DFT results

When V2NiPd6 (Fmmm) is calculated with DFT (r2SCAN), the Fermi-level DOS projected onto V 3d orbitals (per eV per V atom) is 1.25, the Fermi-level DOS projected onto Ni 3d orbitals (per eV per Ni atom) is 0.92 and the Fermi-level DOS projected onto Pd 4d orbitals (per eV per Pd atom) is 0.34.
When orthorhombic Au4Ge (Cmmm) is calculated with DFT (r2SCAN), the Fermi-level DOS projected onto Au 5d orbitals (per eV per Au atom) is 0.11, the Fermi-level DOS projected onto Ge 4s orbitals (per eV per Ge atom) is 0.10 and the Fermi-level DOS projected onto Ge 4p orbitals (per eV per Ge atom) is 0.49.
We ran DFT (r2SCAN) on rhombohedral CuMgRu2Y4 (R-3m) and found that its Fermi-level DOS projected onto Y 4d orbitals (per eV per Y atom) is 0.74, its Fermi-level DOS projected onto Ru 4d orbitals (per eV per Ru atom) is 0.44 and its Fermi-level DOS projected onto Cu 3d orbitals (per eV per Cu atom) is 0.15.
When TiNiP (P21/m) is calculated with DFT (r2SCAN), the Fermi-level DOS projected onto Ti 3d orbitals (per eV per Ti atom) is 1.35, the Fermi-level DOS projected onto Ni 3d orbitals (per eV per Ni atom) is 0.60 and the Fermi-level DOS projected onto P 3p orbitals (per eV per P atom) is 0.12.
When BiRhIrO6 (P42nm) is calculated with DFT (r2SCAN), the Fermi-level DOS projected onto Bi 6s orbitals (per eV per Bi atom) is 0.17, the Fermi-level DOS projected onto Bi 6p orbitals (per eV per Bi atom) is 0.029, the Fermi-level DOS projected onto Rh 4d orbitals (per eV per Rh atom) is 0.78, the Fermi-level DOS projected onto Ir 5d orbitals (per eV per Ir atom) is 0.76 and the Fermi-level DOS projected onto O 2p orbitals (per eV per O atom) is 0.24.
When orthorhombic Al5ErPt3 (Pnma) is calculated with DFT (r2SCAN), the Fermi-level DOS projected onto Er 5d orbitals (per eV per Er atom) is 0.51, the Fermi-level DOS projected onto Pt 5d orbitals (per eV per Pt atom) is 0.14 and the Fermi-level DOS projected onto Al 3p orbitals (per eV per Al atom) is 0.25.
When monoclinic GaMg4Rh (C2/c) is calculated with DFT (r2SCAN), the Fermi-level DOS projected onto Rh 4d orbitals (per eV per Rh atom) is 0.48, the Fermi-level DOS projected onto Ga 4s orbitals (per eV per Ga atom) is 0.048 and the Fermi-level DOS projected onto Ga 4p orbitals (per eV per Ga atom) is 0.73.
When rhombohedral Al4PtRu3 (R-3m) is calculated with DFT (r2SCAN), the Fermi-level DOS projected onto Ru 4d orbitals (per eV per Ru atom) is 0.46, the Fermi-level DOS projected onto Pt 5d orbitals (per eV per Pt atom) is 0.083 and the Fermi-level DOS projected onto Al 3p orbitals (per eV per Al atom) is 0.12.
When tetragonal Al2Co2Mn2NiPt (P-4m2) is calculated with DFT (r2SCAN), the Fermi-level DOS projected onto Mn 3d orbitals (per eV per Mn atom) is 0.19, the Fermi-level DOS projected onto Co 3d orbitals (per eV per Co atom) is 0.18, the Fermi-level DOS projected onto Ni 3d orbitals (per eV per Ni atom) is 0.10, the Fermi-level DOS projected onto Pt 5d orbitals (per eV per Pt atom) is 0.13 and the Fermi-level DOS projected onto Al 3p orbitals (per eV per Al atom) is 0.20.
When trigonal Ba3NbO9Ti2 (P-3m1) is calculated with r²SCAN+U, the Fermi-level DOS projected onto Ba 5d orbitals (per eV per Ba atom) is 0.020, the Fermi-level DOS projected onto Ti 3d orbitals (per eV per Ti atom) is 0.86, the Fermi-level DOS projected onto Nb 4d orbitals (per eV per Nb atom) is 0.54 and the Fermi-level DOS projected onto O 2p orbitals (per eV per O atom) is 0.019.
When ZrNbSe4 (C2/m) is calculated with r²SCAN+rVV10, the Fermi-level DOS projected onto Zr 4d orbitals (per eV per Zr atom) is 0.44, the Fermi-level DOS projected onto Nb 4d orbitals (per eV per Nb atom) is 1.23 and the Fermi-level DOS projected onto Se 4p orbitals (per eV per Se atom) is 0.16.
When NiRhPt2 (P4/mmm) is calculated with DFT (r2SCAN), the Fermi-level DOS projected onto Ni 3d orbitals (per eV per Ni atom) is 1.70, the Fermi-level DOS projected onto Rh 4d orbitals (per eV per Rh atom) is 1.39 and the Fermi-level DOS projected onto Pt 5d orbitals (per eV per Pt atom) is 0.65.
When tetragonal Ir5VW4 (P4/mmm) is calculated with DFT (r2SCAN), the Fermi-level DOS projected onto V 3d orbitals (per eV per V atom) is 1.07, the Fermi-level DOS projected onto W 5d orbitals (per eV per W atom) is 0.48 and the Fermi-level DOS projected onto Ir 5d orbitals (per eV per Ir atom) is 0.28.
We ran DFT (r2SCAN) on CaIrIn4 (Pmma) and found that its Fermi-level DOS projected onto Ca 3d orbitals (per eV per Ca atom) is 0.17, its Fermi-level DOS projected onto Ir 5d orbitals (per eV per Ir atom) is 0.21, its Fermi-level DOS projected onto In 5s orbitals (per eV per In atom) is 0.025 and its Fermi-level DOS projected onto In 5p orbitals (per eV per In atom) is 0.18.
When tetragonal LuSn2Zn (P4/nmm) is calculated with DFT (r2SCAN), the Fermi-level DOS projected onto Lu 5d orbitals (per eV per Lu atom) is 0.61, the Fermi-level DOS projected onto Lu 4f orbitals (per eV per Lu atom) is 0.002, the Fermi-level DOS projected onto Zn 3d orbitals (per eV per Zn atom) is 0.011, the Fermi-level DOS projected onto Sn 5s orbitals (per eV per Sn atom) is 0.043 and the Fermi-level DOS projected onto Sn 5p orbitals (per eV per Sn atom) is 0.33.
We ran DFT (r2SCAN) on tetragonal As4InLa2Rh3 (P-4m2) and found that its Fermi-level DOS projected onto As 4p orbitals (per eV per As atom) is 0.23.
We ran DFT (r2SCAN) on cubic AlCuHfPd (F-43m) and found that its Fermi-level DOS projected onto Hf 5d orbitals (per eV per Hf atom) is 0.71, its Fermi-level DOS projected onto Pd 4d orbitals (per eV per Pd atom) is 0.18, its Fermi-level DOS projected onto Cu 3d orbitals (per eV per Cu atom) is 0.14 and its Fermi-level DOS projected onto Al 3p orbitals (per eV per Al atom) is 0.27.
We ran DFT (r2SCAN) on tetragonal B2Mn2Ti (I4/mmm) and found that its Fermi-level DOS projected onto Ti 3d orbitals (per eV per Ti atom) is 0.79, its Fermi-level DOS projected onto Mn 3d orbitals (per eV per Mn atom) is 0.96 and its Fermi-level DOS projected onto B 2p orbitals (per eV per B atom) is 0.099.
We ran DFT (r2SCAN) on tetragonal GaLa2Ni4Sb3 (P-4m2) and found that its Fermi-level DOS projected onto La 5d orbitals (per eV per La atom) is 0.50, its Fermi-level DOS projected onto La 4f orbitals (per eV per La atom) is 0.092, its Fermi-level DOS projected onto Ni 3d orbitals (per eV per Ni atom) is 0.50, its Fermi-level DOS projected onto Ga 4s orbitals (per eV per Ga atom) is 0.071, its Fermi-level DOS projected onto Ga 4p orbitals (per eV per Ga atom) is 0.30 and its Fermi-level DOS projected onto Sb 5s orbitals (per eV per Sb atom) is 0.026.
When La3Mg2Ag (P4/mmm) is calculated with DFT (r2SCAN), the Fermi-level DOS projected onto La 5d orbitals (per eV per La atom) is 1.21, the Fermi-level DOS projected onto La 4f orbitals (per eV per La atom) is 0.10 and the Fermi-level DOS projected onto Ag 4d orbitals (per eV per Ag atom) is 0.072.
We ran DFT (r2SCAN) on orthorhombic Ag5PtY6 (Cmmm) and found that its Fermi-level DOS projected onto Y 4d orbitals (per eV per Y atom) is 0.75, its Fermi-level DOS projected onto Pt 5d orbitals (per eV per Pt atom) is 0.16 and its Fermi-level DOS projected onto Ag 4d orbitals (per eV per Ag atom) is 0.059.
We ran DFT (r2SCAN) on monoclinic La3Pt4Si2 (C2/m) and found that its Fermi-level DOS projected onto La 5d orbitals (per eV per La atom) is 0.52, its Fermi-level DOS projected onto La 4f orbitals (per eV per La atom) is 0.079, its Fermi-level DOS projected onto Pt 5d orbitals (per eV per Pt atom) is 0.23 and its Fermi-level DOS projected onto Si 3p orbitals (per eV per Si atom) is 0.65.
We ran r²SCAN+U on Pu2Br2Cl3 (C2/m) and found that its Fermi-level DOS projected onto Pu 6d orbitals (per eV per Pu atom) is 0.038, its Fermi-level DOS projected onto Pu 5f orbitals (per eV per Pu atom) is 2.95, its Fermi-level DOS projected onto Br 4p orbitals (per eV per Br atom) is 0.029 and its Fermi-level DOS projected onto Cl 3p orbitals (per eV per Cl atom) is 0.031.
We ran DFT (r2SCAN) on rhombohedral Ca3NiPd2Pt6 (R-3m) and found that its Fermi-level DOS projected onto Ca 3d orbitals (per eV per Ca atom) is 0.10, its Fermi-level DOS projected onto Ni 3d orbitals (per eV per Ni atom) is 0.96, its Fermi-level DOS projected onto Pd 4d orbitals (per eV per Pd atom) is 0.40 and its Fermi-level DOS projected onto Pt 5d orbitals (per eV per Pt atom) is 0.52.